First-principles data

Formula	Symmetry	Theory	Result
Bi2 Rh3 S2	No. 199	DFT-r2SCAN	plasma frequency anisotropy ωp,mid/ωp,max along the principal axes 1; solar absorptivity of a planar surface 47 %; visible light transmittance of a film 200 nm thick 0.00 %; −ε1/ε2 at 555 nm 0.00; spectral reflectance at 555 nm 50 %; ΔR between polarizations at 555 nm 0 points
Ga3 Pd32 Te9	No. 146	DFT-r2SCAN	plasma frequency anisotropy ωp,mid/ωp,max along the principal axes 1; solar absorptivity of a planar surface 40 %; visible light transmittance of a film 10 nm thick 30 %; −ε1/ε2 at 633 nm 0.23; spectral reflectance at 633 nm 55 %; ΔR between polarizations at 633 nm 3 points
Ge1 Pd5	No. 12	r²SCAN+rVV10	plasma frequency anisotropy ωp,mid/ωp,max along the principal axes 0.92; solar absorptivity of a planar surface 33 %; visible light transmittance of a film 10 nm thick 24 %; −ε1/ε2 at 633 nm 0.53; spectral reflectance at 633 nm 66 %; ΔR between polarizations at 633 nm 6 points
Ho1 Ir1 Si2	No. 63	DFT-r2SCAN	plasma frequency anisotropy ωp,mid/ωp,max along the principal axes 0.93; solar absorptivity of a planar surface 40 %; visible light transmittance of a film 200 nm thick 0.00 %; −ε1/ε2 at 555 nm 0.26; spectral reflectance at 555 nm 57 %; ΔR between polarizations at 555 nm 18 points